Calculated properties

r2SCAN+rVV10 with HSE06 band edges run on hexagonal Re(10-11) on α-CdP2(100) (remark: this method failed a lab check: a barrier's change between two metals on one substrate) finished: electron Schottky barrier = 1.21 eV, hole Schottky barrier = 0.910 eV
HSE06 run on B2BaS4 in No. 9 finished: calculated electronic band gap = 3.59 eV
r2SCAN+rVV10 with HSE06 band edges run on orthorhombic TlF(100)/cubic Cu3NbS4(110) finished: valence-band edge of the film above that of the substrate = -1.38 eV, conduction-band edge of the film above that of the substrate = -0.462 eV
r2SCAN+rVV10 run on cubic ScAl3(111) on an orthorhombic Ca2SiO4(010) substrate, coincidence cell 2 (remark: this method failed a lab check: work of separation) finished: work of separation = 1.03 J/m²
r2SCAN+rVV10 run on I4/mmm Th2N2Te(101) on Pnma MoO3(100), fit 2 finished: work of separation = 0.834 J/m², shortest interfacial contact distance = 2.40 angstrom, interfacial dipole energy = -3.02 eV
r2SCAN+rVV10 with HSE06 band edges run on tetragonal KrF2(101)/rhombohedral KNdS2(10-14) (remark: 4f levels left out) finished: valence-band edge of the film above that of the substrate = -2.38 eV, conduction-band edge of the film above that of the substrate = -0.809 eV
r2SCAN+rVV10 with HSE06 band edges run on Pt(001) on a rock salt-type BaO(001) substrate finished: electron Schottky barrier = 1.43 eV
r2SCAN+rVV10 run on rhombohedral LiRhO2(0001) on a monoclinic BiVO4(11-1) substrate finished: work of separation = 1.31 J/m², shortest interfacial contact distance = 1.86 angstrom, interfacial dipole energy = -1.56 eV